Relaxed structures from a DFT study of these cases:
- an O vacancy with added H and Cl near the interface of Si4O5N2 on Si(001)
- an O vacancy near the interface of Si4O5N2 on Si(001)

They can include metastable forms and reference structures, such as a clean host or a free molecule. Learned potentials proposed many of the starting structures, and made any amorphous part.

A periodic cell (ClH7N22O53Si154, charge +1, net moment 1 μB), relaxed in r2SCAN:
237
Lattice="11.5491 0 0 0 11.5491 0 -0.5436 -0.5228 28.8671" pbc="T T T"
O 10.925 7.3 0.166
O 0.407 11.341 0.312
O 3.319 11.333 0.357
Si 10.313 11.412 0.502
Si 2.195 3.544 0.647
Si 9.305 3.833 0.598
O 5.146 6.012 0.612
Si 4.572 7.523 0.687
Si 4.958 11.249 0.661
Si 5.196 3.266 0.844
Si 9.486 7.439 1.017
Si 2.271 7.587 1.037
Si 1.854 11.348 1.138
Si 9.564 1.777 1.824
O 5.539 8.053 1.889
Si 1.789 5.515 2.018
Si 9.556 9.576 1.964
Si 5.471 5.22 2.051
Si 5.488 1.45 2.166
Si 1.835 1.825 2.241
Si 9.381 5.511 2.245
Si 5.534 9.652 2.313
Si 1.823 9.422 2.4
Si 7.588 1.716 3.276
Si 11.352 1.853 3.422
Si 7.389 5.602 3.424
Si 11.408 5.552 3.432
Si 7.622 9.648 3.397
Si 3.641 5.551 3.508
Si 11.338 9.455 3.522
Si 3.691 1.721 3.645
Si 3.688 9.567 3.763
Si 7.496 3.648 4.738
Si 7.496 7.606 4.707
Si 7.581 -0.07 4.827
Si 11.354 7.493 4.81
Si 11.359 11.446 4.794
Si 3.691 3.684 4.921
Si 11.377 3.7 4.863
Si 3.692 7.504 4.875
Si 3.637 11.45 5.072
Si 9.405 7.526 6.13
Si 9.472 -0.108 6.202
Si 1.739 3.682 6.24
Si 5.639 3.674 6.213
Si 9.413 3.703 6.161
Si 1.73 7.53 6.185
Si 5.635 7.551 6.181
Si 5.658 11.428 6.234
Si 1.66 -0.114 6.266
Si 5.642 5.625 7.55
Si 9.414 5.629 7.537
Si 1.701 9.468 7.534
Si 5.612 9.472 7.549
Si 9.44 9.467 7.504
Si 1.715 1.786 7.618
Si 5.622 1.779 7.597
Si 9.449 1.801 7.569
Si 1.737 5.628 7.577
Si 3.673 1.764 8.92
Si 7.535 1.785 8.942
Si 3.691 5.635 8.91
Si 7.527 5.631 8.943
Si 11.346 5.637 8.92
Si 3.642 9.49 8.864
Si 7.535 9.47 8.9
Si 11.349 9.479 8.898
Si 11.353 1.788 8.959
Si -0.188 -0.162 10.293
Si 3.651 -0.166 10.263
Si 7.521 -0.159 10.268
Si -0.188 3.709 10.29
Si 3.679 3.688 10.263
Si 7.521 3.705 10.293
Si -0.186 7.586 10.272
Si 3.652 7.594 10.251
Si 7.523 7.566 10.287
Si 5.577 -0.161 11.605
Si 9.43 -0.153 11.64
Si 1.755 3.674 11.626
Si 5.588 3.704 11.639
Si 9.443 3.681 11.638
Si 1.737 7.564 11.649
Si 5.568 7.645 11.613
Si 9.457 7.596 11.636
Si 1.752 -0.172 11.659
Si 9.503 5.635 12.912
Si 5.514 5.7 12.893
Si 5.581 1.738 12.967
Si 1.727 1.759 13.021
Si 9.41 1.756 13.008
Si 1.742 5.595 12.966
Si 9.405 9.508 13.037
Si 1.79 9.471 13.062
Si 5.633 9.543 13.059
Si 7.509 5.799 14.069
Si 3.683 1.789 14.349
Si -0.163 5.475 14.336
Si -0.198 9.445 14.339
Si -0.224 1.695 14.374
Si 7.472 1.73 14.362
Si 3.635 5.676 14.353
Si 3.738 9.489 14.456
Si 7.536 9.633 14.507
Si 7.297 3.861 15.271
Si -0.163 7.451 15.572
Si 7.507 7.573 15.618
Si 3.663 3.73 15.71
Si -0.246 -0.228 15.773
Si 3.726 -0.084 15.772
Si 11.196 3.556 15.803
Si 3.773 7.54 15.835
Si 7.609 -0.001 16.036
Si 9.007 3.861 16.754
Si 5.618 4.442 16.822
Si 9.455 7.112 16.816
Si 1.714 7.817 16.89
Si 1.714 -0.082 16.999
H 1.721 1.675 16.977
Si 1.713 3.299 16.959
Si 5.762 6.804 16.972
H 1.633 9.333 17.205
Si 5.567 -0.001 17.264
N 9.221 5.439 17.393
Si 9.648 -0.063 17.48
O 8.279 2.759 17.791
O 5.344 10.116 18.098
N 5.627 1.345 18.426
O 6.028 3.952 18.366
O 10.219 1.109 18.513
O 1.982 3.615 18.532
O 6.229 6.958 18.537
N 9.798 7.598 18.467
O 9.475 10.197 18.455
Si 6.881 2.59 18.623
Si 9.638 5.954 18.951
O 3.287 8.72 19.27
Si 1.809 -0.062 19.39
O 11.013 5.258 19.437
Si 4.395 9.93 19.417
Si 9.378 8.916 19.454
N 3.535 -0.109 19.557
Si 4.526 1.298 19.801
N 1.014 1.47 19.93
Si 7.1 7.037 19.913
Si 10.825 1.336 20.022
N 7.78 8.634 20.007
O 7.388 2.289 20.116
Si 1.916 3.001 20.053
N 8.43 5.886 20.135
N 1.133 10.036 20.131
O 1.215 7.047 20.27
Si 2.001 8.508 20.29
N 3.467 2.488 20.597
Si 0.384 5.656 20.715
O 5.365 9.646 20.676
O 7.518 -0.342 20.8
O 10.322 9.059 20.815
O 10.523 0.028 20.907
O 10.132 2.529 20.874
O 1.326 4.296 20.921
H 6.102 6.835 20.964
Si 6.956 9.706 21.04
Si 7.04 1.15 21.244
Si -0.185 10.249 21.247
N 5.355 1.116 21.344
Si 9.003 5.64 21.744
N 10.76 5.889 21.995
H 2.895 0.473 22.092
Si 3.876 1.564 22.097
Cl 2.811 8.507 22.116
Si 9.26 2.658 22.269
O 8.641 4.148 22.255
O 8.005 1.629 22.447
O 8.08 6.694 22.557
O 7.208 9.236 22.58
O 0.412 10.456 22.744
Si 7.196 7.798 23.34
O 5.619 7.381 23.443
O 10.208 2.392 23.539
O 3.962 2.005 23.658
H 1.419 4.929 23.71
Si 10.982 6.193 23.701
O 10.796 7.783 24.025
Si 1.001 10.897 24.228
H 7.078 4.378 24.348
N 0.876 5.511 24.334
O 2.525 -0.088 24.387
O 9.669 5.562 24.442
O 3.251 8.027 24.55
O 0.094 0.575 24.749
Si 4.737 7.465 24.803
Si 3.591 1.016 24.945
N 7.843 7.747 24.929
Si 10.485 1.671 24.962
N 7.138 4.934 25.19
N 0.894 9.469 25.165
Si 8.405 6.08 25.325
Si 10.902 8.755 25.329
O 4.626 5.975 25.449
O 9.799 9.927 25.42
O 4.921 0.251 25.46
O 9.191 0.924 25.585
Si 2.189 8.497 25.682
N 5.405 8.604 25.893
O 10.939 2.821 25.985
Si 1.354 5.553 26.003
N 7.284 10.543 26.045
O 3.035 1.946 26.143
Si 7.085 8.823 26.069
Si 5.774 5.102 26.215
Si 8.909 11.02 26.244
O 1.791 7.073 26.346
O 2.487 4.464 26.403
Si 5.949 -0.095 26.688
O 10.86 7.897 26.692
N 5.117 3.637 26.82
O 2.961 9.398 26.764
Si 3.413 3.28 27.026
N 0.006 5.246 27.025
N 8.882 6.132 26.951
Si 4.473 9.101 27.234
O 6.519 1.279 27.331
Si -0.402 3.614 27.367
Si 10.464 6.504 27.431
O 6.32 6.002 27.462
O 7.502 8.364 27.576
O 9.253 11.022 27.832
N 5.127 10.536 27.929
Si 6.094 2.725 27.96
Si 7.651 6.775 27.969
O 0.734 2.812 28.182
O 4.407 7.877 28.267
O 9.914 3.602 28.379
O 7.446 3.431 28.498
H 1.198 7.331 28.56
N 3.196 2.974 28.741

A periodic cell (ClH7N22O53Si154, charge +2), relaxed in r2SCAN:
237
Lattice="11.5491 0 0 0 11.5491 0 -0.5436 -0.5228 28.8671" pbc="T T T"
O 10.916 7.304 0.168
O 0.394 11.342 0.333
O 3.311 11.336 0.383
Si 10.296 11.422 0.489
Si 2.185 3.54 0.627
Si 9.293 3.841 0.588
O 5.14 6.008 0.618
Si 4.957 11.261 0.642
Si 4.575 7.524 0.675
Si 5.186 3.263 0.822
Si 9.473 7.442 1.003
Si 2.271 7.579 1.027
Si 1.842 11.348 1.141
Si 9.553 1.784 1.831
O 5.549 8.061 1.872
Si 1.786 5.51 2.03
Si 9.538 9.576 1.965
Si 5.466 5.215 2.051
Si 5.49 1.459 2.169
Si 9.374 5.518 2.246
Si 1.822 1.835 2.252
Si 5.531 9.65 2.318
Si 1.81 9.403 2.402
Si 7.586 1.716 3.281
Si 11.342 1.856 3.422
Si 11.399 5.545 3.43
Si 7.385 5.594 3.426
Si 7.615 9.65 3.406
Si 3.637 5.535 3.509
Si 11.322 9.461 3.515
Si 3.687 1.717 3.636
Si 3.673 9.556 3.757
Si 7.494 3.647 4.75
Si 7.492 7.604 4.711
Si 7.58 -0.071 4.836
Si 11.354 7.492 4.812
Si 11.358 11.441 4.8
Si 3.689 3.675 4.935
Si 11.37 3.7 4.876
Si 3.693 7.492 4.881
Si 3.636 11.436 5.069
Si 9.402 7.528 6.13
Si 9.47 -0.109 6.204
Si 1.738 3.675 6.245
Si 5.639 3.663 6.222
Si 9.409 3.695 6.172
Si 1.729 7.53 6.185
Si 5.635 7.549 6.184
Si 5.654 11.424 6.231
Si 1.659 11.432 6.265
Si 9.416 5.628 7.536
Si 1.712 9.465 7.539
Si 9.444 9.469 7.505
Si 1.72 1.777 7.623
Si 5.62 1.764 7.604
Si 9.452 1.79 7.577
Si 1.739 5.624 7.577
Si 5.637 5.621 7.551
Si 5.611 9.475 7.551
Si 3.674 1.75 8.928
Si 7.535 1.75 8.943
Si 3.692 5.634 8.911
Si 7.529 5.631 8.938
Si 11.347 5.636 8.917
Si 3.649 9.491 8.872
Si 7.536 9.482 8.898
Si 11.351 9.48 8.896
Si 11.357 1.775 8.96
Si 3.657 7.591 10.25
Si -0.175 -0.169 10.3
Si 3.657 -0.171 10.282
Si 7.525 -0.172 10.307
Si -0.177 3.702 10.278
Si 3.676 3.683 10.255
Si 7.52 3.682 10.257
Si -0.173 7.583 10.264
Si 7.527 7.579 10.267
Si 9.434 3.65 11.599
Si 1.759 3.668 11.626
Si 5.601 3.684 11.61
Si 1.744 7.562 11.648
Si 9.458 7.609 11.615
Si 5.584 7.66 11.601
Si 1.754 -0.176 11.679
Si 5.569 -0.173 11.65
Si 9.456 -0.168 11.667
Si 9.482 5.617 12.824
Si 5.544 5.691 12.826
Si 1.732 1.759 13.029
Si 5.567 1.755 12.985
Si 9.442 1.757 13.016
Si 1.755 5.594 12.953
Si 1.8 9.459 13.072
Si 5.609 9.518 13.104
Si 9.449 9.486 13.068
Si 7.522 5.793 14.039
Si -0.221 5.453 14.246
Si 3.708 5.667 14.287
Si -0.2 1.702 14.417
Si 7.489 1.735 14.352
Si 3.667 1.802 14.389
Si -0.153 9.409 14.402
Si 3.703 9.458 14.523
Si 7.552 9.632 14.506
Si 7.325 3.865 15.257
Si -0.105 7.362 15.554
Si 7.533 7.565 15.594
Si 3.637 3.778 15.696
Si -0.195 -0.238 15.789
Si 3.704 -0.085 15.785
Si -0.273 3.607 15.797
Si 3.737 7.461 15.854
Si 7.624 0.007 16.022
Si 9.057 3.871 16.738
Si 5.628 4.446 16.784
Si 9.496 7.099 16.793
Si 1.728 6.731 16.873
Si 5.774 6.8 16.945
Si 1.723 0.176 17.024
H 1.691 1.674 17.005
Si 1.724 4.293 17
Si 5.568 0.013 17.246
N 9.256 5.441 17.396
Si 9.677 -0.036 17.473
O 8.299 2.768 17.754
O 5.344 10.132 18.074
H 1.494 7.322 18.198
O 6.049 3.963 18.326
N 5.643 1.361 18.398
N 9.8 7.628 18.436
O 9.464 10.228 18.44
O 10.234 1.139 18.501
O 2.003 3.7 18.507
O 6.255 6.961 18.505
Si 6.9 2.601 18.593
Si 9.667 5.99 18.951
O 3.272 8.763 19.255
Si 1.812 -0.017 19.371
O 11.072 5.359 19.439
Si 9.379 8.943 19.432
Si 4.392 9.96 19.396
N 3.545 -0.076 19.545
Si 4.531 1.333 19.771
N 1.023 1.529 19.932
Si 7.112 7.052 19.888
Si 10.844 1.383 20.012
Si 1.928 3.062 20.007
N 7.785 8.648 19.989
O 7.407 2.3 20.086
N 8.454 5.91 20.127
N 1.131 10.085 20.131
Si 2.031 8.586 20.334
O 1.254 7.119 20.45
N 3.48 2.533 20.558
O 5.376 9.667 20.643
O 7.524 -0.327 20.793
Si 0.412 5.705 20.757
O 10.316 9.096 20.793
O 10.526 0.076 20.898
O 10.132 2.573 20.858
O 1.343 4.338 20.927
H 6.113 6.84 20.937
Si 6.959 9.721 21.018
Si 7.043 1.169 21.22
Si -0.195 10.289 21.228
N 5.359 1.152 21.319
Si 9.003 5.651 21.738
N 10.752 5.895 22.011
H 2.883 0.527 22.065
Si 3.875 1.607 22.061
Cl 2.92 8.733 22.122
Si 9.256 2.678 22.25
O 8.629 4.165 22.256
O 8.004 1.647 22.428
O 8.076 6.697 22.561
O 7.197 9.241 22.563
O 0.376 10.467 22.745
Si 7.186 7.806 23.323
O 5.611 7.383 23.437
O 10.201 2.405 23.528
O 3.964 2.024 23.638
H 1.397 4.914 23.717
Si 10.972 6.194 23.707
O 10.788 7.782 24.045
Si 0.986 10.91 24.212
H 7.069 4.391 24.344
N 0.871 5.515 24.338
O 2.511 -0.073 24.368
O 9.666 5.561 24.458
O 3.23 8.015 24.548
O 0.084 0.585 24.757
Si 4.722 7.468 24.788
Si 3.58 1.031 24.91
Si 10.473 1.682 24.945
N 7.829 7.755 24.922
N 7.131 4.939 25.191
N 0.883 9.485 25.163
Si 8.394 6.091 25.315
Si 10.895 8.767 25.332
O 9.786 9.935 25.423
O 4.904 0.263 25.452
O 4.615 5.982 25.45
O 9.177 0.938 25.58
Si 2.172 8.505 25.672
N 5.391 8.611 25.881
O 10.92 2.83 25.979
Si 1.344 5.566 26.001
N 7.272 10.55 26.042
O 3.027 1.957 26.121
Si 7.073 8.83 26.056
Si 5.766 5.113 26.206
Si 8.897 11.034 26.229
O 2.476 4.48 26.421
O 1.77 7.087 26.354
Si 5.936 -0.086 26.668
O 10.848 7.922 26.709
N 5.108 3.645 26.816
O 2.945 9.402 26.764
N 8.869 6.145 26.949
Si 3.404 3.283 27.002
N -0.006 5.258 27.029
Si 4.459 9.105 27.216
O 6.51 1.281 27.327
Si -0.419 3.626 27.352
Si 10.452 6.519 27.424
O 6.304 6.002 27.468
O 7.478 8.375 27.572
O 9.242 11.039 27.828
Si 6.085 2.729 27.939
N 5.112 10.544 27.92
Si 7.635 6.786 27.955
O 0.712 2.818 28.18
O 4.397 7.89 28.266
O 9.904 3.608 28.38
O 7.428 3.433 28.505
H 1.191 7.321 28.554
N 3.186 2.965 28.731

A periodic cell (ClH7N22O53Si154), relaxed in r2SCAN:
237
Lattice="11.5491 0 0 0 11.5491 0 -0.5436 -0.5228 28.8671" pbc="T T T"
O 10.907 7.313 0.182
O 0.39 11.348 0.294
O 3.303 11.326 0.327
Si 10.295 11.426 0.49
Si 2.194 3.553 0.631
Si 9.292 3.856 0.595
O 5.149 6.023 0.592
Si 4.945 11.255 0.631
Si 4.567 7.533 0.656
Si 5.205 3.287 0.823
Si 9.459 7.452 1.017
Si 2.266 7.583 1.011
Si 1.84 11.348 1.115
Si 9.555 1.79 1.812
O 5.548 8.069 1.843
Si 5.465 5.236 2.039
Si 1.78 5.517 2.008
Si 9.54 9.587 1.957
Si 5.484 1.46 2.133
Si 1.828 1.827 2.218
Si 9.356 5.524 2.248
Si 5.527 9.661 2.288
Si 1.809 9.418 2.371
Si 7.579 1.717 3.263
Si 11.349 1.855 3.406
Si 7.372 5.608 3.431
Si 11.395 5.553 3.423
Si 7.608 9.651 3.389
Si 3.634 5.553 3.497
Si 11.33 9.451 3.505
Si 3.687 1.722 3.619
Si 3.677 9.559 3.733
Si 7.489 3.644 4.734
Si 7.487 7.611 4.709
Si 7.576 -0.07 4.816
Si 11.348 7.493 4.805
Si 11.358 11.441 4.774
Si 3.69 3.68 4.907
Si 11.372 3.698 4.854
Si 3.688 7.505 4.866
Si 3.631 11.443 5.038
Si 9.401 7.524 6.132
Si 1.739 3.674 6.231
Si 5.634 3.662 6.209
Si 9.409 3.692 6.158
Si 1.727 7.526 6.181
Si 5.628 7.549 6.181
Si 1.661 11.426 6.244
Si 5.646 11.415 6.208
Si 9.474 11.433 6.184
Si 5.642 5.616 7.545
Si 9.413 5.619 7.536
Si 1.704 9.467 7.528
Si 5.607 9.474 7.545
Si 9.441 9.47 7.503
Si 1.718 1.77 7.603
Si 5.615 1.752 7.579
Si 9.451 1.781 7.559
Si 1.739 5.619 7.571
Si 3.674 1.738 8.91
Si 7.528 1.736 8.92
Si 11.361 1.766 8.948
Si 3.693 5.622 8.908
Si 7.526 5.615 8.942
Si 11.35 5.62 8.92
Si 3.642 9.487 8.865
Si 7.532 9.478 8.898
Si 11.354 9.475 8.897
Si 3.682 3.661 10.246
Si 7.512 3.651 10.25
Si 3.658 7.585 10.246
Si -0.176 -0.172 10.305
Si 3.658 -0.179 10.278
Si 7.521 -0.173 10.308
Si -0.177 3.68 10.283
Si -0.176 7.576 10.265
Si 7.527 7.572 10.269
Si 1.771 3.638 11.622
Si 9.423 3.608 11.587
Si 5.597 3.656 11.611
Si 1.747 7.547 11.647
Si 9.458 7.594 11.617
Si 5.58 7.651 11.602
Si 1.763 -0.182 11.681
Si 5.566 -0.171 11.655
Si 9.453 -0.17 11.672
Si 9.453 5.579 12.793
Si 5.546 5.67 12.814
Si 1.754 5.566 12.944
Si 5.562 1.741 13.019
Si 9.445 1.741 13.05
Si 1.75 1.741 13.057
Si 1.804 9.45 13.072
Si 5.619 9.517 13.107
Si 9.448 9.483 13.066
Si 7.512 5.761 14.024
Si -0.246 5.375 14.181
Si 3.712 5.636 14.273
Si -0.177 1.676 14.438
Si 7.484 1.719 14.378
Si 3.672 1.783 14.447
Si -0.151 9.401 14.389
Si 3.714 9.462 14.521
Si 7.561 9.622 14.513
Si 7.338 3.856 15.283
Si -0.157 7.297 15.43
Si 7.544 7.537 15.573
Si 3.633 3.789 15.742
Si -0.161 -0.262 15.823
Si -0.268 3.589 15.815
Si 3.784 7.449 15.81
Si 3.721 -0.118 15.855
Si 7.633 -0.012 16.057
Si 9.079 3.861 16.746
Si 1.717 6.79 16.715
Si 5.639 4.444 16.803
Si 9.496 7.072 16.774
Si 5.804 6.795 16.948
Si 1.708 4.325 17.046
Si 1.74 0.142 17.1
H 1.725 1.645 17.084
Si 5.595 -0.032 17.318
N 9.302 5.421 17.425
Si 9.7 -0.02 17.474
O 8.319 2.756 17.768
Cl 1.163 8.335 18.035
O 5.395 10.122 18.227
N 5.674 1.36 18.431
O 6.066 3.965 18.351
N 9.729 7.643 18.412
O 10.273 1.153 18.511
O 6.306 6.994 18.503
O 9.488 10.26 18.464
Si 6.926 2.608 18.608
O 1.985 3.737 18.556
Si 9.7 6.018 18.96
Si 9.396 8.963 19.426
Si 1.861 -0.031 19.465
O 11.142 5.483 19.473
N 3.594 -0.064 19.619
Si 4.473 9.983 19.578
O 3.457 8.718 19.658
Si 4.565 1.358 19.797
Si 7.149 7.087 19.892
Si 10.874 1.386 20.023
N 1.054 1.533 19.98
Si 1.936 3.069 20.044
N 7.812 8.689 20.032
O 7.439 2.334 20.108
N 8.487 5.936 20.141
N 1.266 10.114 20.341
N 3.503 2.557 20.578
O 1.39 7.081 20.706
Si 2.147 8.583 20.658
O 7.602 -0.275 20.831
Si 0.456 5.723 20.836
O 10.377 9.097 20.766
O 5.452 9.778 20.85
O 10.554 0.074 20.9
O 10.157 2.574 20.876
H 6.144 6.866 20.933
O 1.331 4.313 20.986
Si 7.053 9.775 21.098
Si 7.08 1.211 21.245
N 5.399 1.203 21.349
Si -0.164 10.298 21.267
Si 9.02 5.666 21.748
N 10.754 5.892 22.045
H 2.623 8.696 22.039
H 2.936 0.539 22.088
Si 3.906 1.638 22.079
Si 9.284 2.7 22.267
O 8.641 4.179 22.261
O 8.027 1.683 22.465
O 8.098 6.712 22.573
O 7.35 9.294 22.631
O 0.323 10.481 22.813
Si 7.239 7.838 23.337
O 5.646 7.464 23.379
O 10.229 2.432 23.546
O 3.963 2.064 23.654
Si 10.969 6.183 23.734
H 1.269 4.75 23.757
O 10.817 7.769 24.086
H 7.089 4.395 24.34
N 0.868 5.483 24.329
Si 0.965 10.95 24.252
O 2.495 -0.035 24.364
O 3.229 8.106 24.369
O 9.657 5.558 24.476
Si 4.712 7.529 24.702
O 0.087 0.63 24.818
Si 3.576 1.057 24.917
N 7.841 7.762 24.94
Si 10.46 1.715 24.976
N 7.119 4.963 25.175
N 0.879 9.513 25.17
Si 8.391 6.099 25.333
O 4.898 0.272 25.43
O 4.609 6.036 25.37
Si 10.904 8.78 25.358
O 9.789 9.945 25.427
O 9.163 0.948 25.574
Si 2.199 8.53 25.57
N 5.382 8.626 25.842
O 10.871 2.875 26.008
Si 1.354 5.576 25.985
N 7.265 10.562 26.029
O 3.028 1.976 26.13
Si 7.062 8.842 26.053
Si 5.739 5.155 26.167
O 1.807 7.105 26.24
Si 8.889 11.042 26.232
O 2.486 4.498 26.409
Si 5.924 -0.074 26.658
O 10.863 7.945 26.738
O 2.967 9.408 26.676
N 5.103 3.684 26.794
Si 3.407 3.305 27.014
N 0.014 5.292 27.034
N 8.872 6.163 26.96
Si 4.459 9.111 27.19
O 6.484 1.307 27.297
Si -0.407 3.662 27.38
O 6.293 6.045 27.42
Si 10.457 6.538 27.444
O 7.458 8.392 27.571
O 9.226 -0.501 27.824
Si 6.091 2.764 27.923
N 5.107 10.547 27.895
Si 7.624 6.803 27.96
O 0.74 2.838 28.157
O 4.371 7.892 28.229
O 7.465 3.441 28.446
O 9.941 3.667 28.432
H 1.207 7.313 28.525
N 3.199 2.989 28.728

A periodic cell (ClH7N22O53Si154, charge +2), relaxed in r2SCAN:
237
Lattice="11.5491 0 0 0 11.5491 0 -0.5436 -0.5228 28.8671" pbc="T T T"
O 10.926 7.298 0.165
O 0.404 11.338 0.324
O 3.318 11.332 0.371
Si 10.308 11.413 0.497
Si 2.194 3.541 0.639
Si 9.303 3.835 0.591
O 5.148 6.009 0.614
Si 4.574 7.52 0.683
Si 4.96 11.253 0.657
Si 5.196 3.265 0.833
Si 9.485 7.436 1.009
Si 2.27 7.582 1.03
Si 1.851 11.346 1.141
Si 9.56 1.778 1.823
O 5.537 8.052 1.889
Si 1.786 5.509 2.02
Si 9.548 9.571 1.96
Si 5.471 5.216 2.051
Si 5.49 1.454 2.166
Si 1.831 1.828 2.247
Si 9.378 5.51 2.244
Si 5.532 9.647 2.318
Si 1.817 9.41 2.401
Si 7.588 1.715 3.275
Si 11.347 1.853 3.418
Si 11.402 5.547 3.429
Si 7.387 5.599 3.423
Si 7.62 9.647 3.398
Si 3.637 5.543 3.506
Si 11.327 9.458 3.516
Si 3.691 1.717 3.641
Si 3.679 9.563 3.761
Si 7.493 3.646 4.739
Si 7.493 7.603 4.705
Si 7.579 -0.073 4.826
Si 11.354 7.489 4.806
Si 11.356 11.443 4.792
Si 3.688 3.678 4.924
Si 11.37 3.697 4.868
Si 3.691 7.495 4.872
Si 3.636 11.443 5.07
Si 9.402 7.527 6.126
Si 9.467 -0.109 6.201
Si 1.736 3.679 6.24
Si 5.638 3.669 6.213
Si 9.405 3.7 6.164
Si 1.727 7.53 6.18
Si 5.632 7.55 6.177
Si 5.657 11.423 6.231
Si 1.655 11.433 6.262
Si 5.639 5.623 7.545
Si 9.413 5.629 7.535
Si 1.702 9.466 7.53
Si 5.611 9.469 7.547
Si 9.441 9.466 7.501
Si 1.712 1.78 7.617
Si 5.619 1.77 7.595
Si 9.443 1.793 7.571
Si 1.736 5.626 7.573
Si 3.67 1.761 8.916
Si 7.525 1.777 8.945
Si 3.689 5.634 8.906
Si 7.523 5.633 8.938
Si 11.345 5.638 8.916
Si 3.64 9.487 8.861
Si 7.532 9.467 8.9
Si 11.347 9.478 8.894
Si 11.349 1.786 8.955
Si 3.651 7.592 10.246
Si -0.187 -0.165 10.289
Si 3.65 -0.171 10.261
Si 7.519 -0.172 10.28
Si -0.189 3.706 10.284
Si 3.677 3.685 10.255
Si 7.516 3.702 10.28
Si -0.186 7.585 10.268
Si 7.525 7.568 10.287
Si 5.563 -0.166 11.614
Si 9.437 -0.154 11.643
Si 1.754 3.67 11.618
Si 5.587 3.703 11.628
Si 9.434 3.675 11.621
Si 1.736 7.56 11.643
Si 5.563 7.648 11.61
Si 9.458 7.595 11.635
Si 1.748 -0.169 11.656
Si 9.492 5.624 12.893
Si 5.517 5.698 12.879
Si 5.582 1.743 12.961
Si 1.726 1.76 13.019
Si 9.408 1.758 13.002
Si 1.74 5.591 12.956
Si 9.408 9.502 13.047
Si 1.787 9.467 13.054
Si 5.626 9.533 13.072
Si 7.506 5.796 14.06
Si 3.684 1.792 14.343
Si -0.176 5.448 14.309
Si 3.638 5.669 14.336
Si -0.185 9.457 14.347
Si -0.227 1.691 14.369
Si 7.471 1.73 14.36
Si 3.708 9.5 14.473
Si 7.533 9.64 14.51
Si 7.3 3.861 15.266
Si -0.176 7.416 15.541
Si 7.513 7.574 15.605
Si 3.673 3.736 15.703
Si -0.235 -0.219 15.782
Si 3.727 -0.067 15.78
Si 11.188 3.553 15.797
Si 3.8 7.514 15.83
Si 7.613 0.004 16.037
Si 9.004 3.864 16.755
Si 5.625 4.441 16.822
Si 9.448 7.111 16.819
Si 1.716 7.78 16.778
Si 1.719 0.022 17.005
H 1.714 1.703 16.965
Si 1.712 3.354 16.952
Si 5.789 6.799 16.977
Si 5.573 0.003 17.269
N 9.218 5.443 17.39
H 1.555 9.153 17.387
Si 9.653 -0.055 17.485
O 8.28 2.761 17.788
O 5.345 10.119 18.095
N 5.632 1.35 18.426
O 6.032 3.955 18.363
O 10.228 1.119 18.51
O 1.99 3.621 18.526
O 6.243 6.963 18.537
N 9.799 7.603 18.46
O 9.476 10.203 18.45
Si 6.885 2.593 18.627
Si 9.639 5.958 18.951
O 3.29 8.726 19.267
Si 1.816 -0.046 19.399
O 11.017 5.263 19.426
Si 4.398 9.934 19.418
Si 9.381 8.923 19.454
N 3.541 -0.103 19.556
Si 4.531 1.305 19.804
N 1.018 1.484 19.934
Si 7.106 7.044 19.921
Si 10.829 1.347 20.025
N 7.784 8.641 20.008
O 7.392 2.296 20.118
Si 1.924 3.013 20.054
N 8.435 5.892 20.134
N 1.14 10.05 20.129
O 1.213 7.06 20.224
Si 2.004 8.518 20.286
N 3.473 2.497 20.594
Si 0.389 5.67 20.703
O 5.369 9.65 20.675
O 7.521 -0.334 20.798
O 10.332 9.064 20.807
O 10.527 0.035 20.902
O 10.134 2.539 20.872
O 1.335 4.313 20.91
H 6.102 6.84 20.964
Si 6.96 9.714 21.042
Si 7.045 1.157 21.247
Si -0.181 10.258 21.246
N 5.359 1.123 21.345
Si 9.01 5.648 21.745
N 10.769 5.901 21.987
H 2.896 0.485 22.089
Si 3.88 1.572 22.099
Cl 2.794 8.484 22.117
Si 9.264 2.667 22.27
O 8.647 4.157 22.255
O 8.009 1.637 22.448
O 8.084 6.706 22.55
O 7.212 9.245 22.581
O 0.416 10.461 22.743
Si 7.199 7.805 23.339
O 5.622 7.389 23.44
O 10.215 2.397 23.536
O 3.967 2.009 23.661
H 1.405 4.906 23.714
Si 10.99 6.199 23.696
O 10.804 7.787 24.026
Si 1.004 10.902 24.228
H 7.079 4.381 24.341
N 0.881 5.514 24.33
O 2.528 -0.086 24.383
O 9.672 5.567 24.431
O 3.255 8.037 24.549
O 0.098 0.58 24.75
Si 4.739 7.47 24.799
Si 3.592 1.017 24.944
N 7.846 7.75 24.927
Si 10.487 1.675 24.959
N 7.14 4.936 25.184
N 0.896 9.475 25.166
Si 8.408 6.082 25.317
Si 10.905 8.759 25.33
O 4.627 5.979 25.444
O 9.8 9.93 25.418
O 4.921 0.251 25.462
O 9.191 0.927 25.58
Si 2.19 8.502 25.681
N 5.408 8.605 25.894
O 10.936 2.825 25.984
Si 1.356 5.557 25.999
N 7.286 10.543 26.047
O 3.035 1.945 26.142
Si 7.089 8.824 26.068
Si 5.775 5.105 26.206
Si 8.911 11.024 26.237
O 1.791 7.077 26.342
O 2.488 4.467 26.403
Si 5.951 -0.094 26.686
O 10.861 7.903 26.695
N 5.118 3.639 26.815
O 2.961 9.398 26.77
N 8.884 6.131 26.945
Si 3.414 3.28 27.017
N 0.009 5.249 27.025
Si 4.475 9.1 27.232
O 6.522 1.279 27.331
Si -0.402 3.618 27.363
Si 10.466 6.507 27.427
O 6.319 6.001 27.459
O 7.504 8.364 27.576
O 9.257 11.027 27.829
Si 6.095 2.727 27.95
N 5.128 10.537 27.931
Si 7.652 6.772 27.96
O 0.73 2.81 28.18
O 4.411 7.88 28.272
O 9.916 3.608 28.381
O 7.444 3.434 28.496
H 1.195 7.328 28.555
N 3.196 2.973 28.737
